{"compound": "cadmium copper aluminum oxide (CdCuAl₄O₈)", "space_group": "F4̄3m, No. 216", "system": "-1% biaxial strain in the (001) plane", "method": "SevenNet-0 (machine-learned potential)", "atomic volume [Å³ per atom]": 10.3}
{"compound": "SnSi3", "space_group": "Pmma", "system": "+4.5% uniaxial strain along [010]", "method": "SevenNet-0 (machine-learned potential)", "atomic volume [Å³ per atom]": 23.8}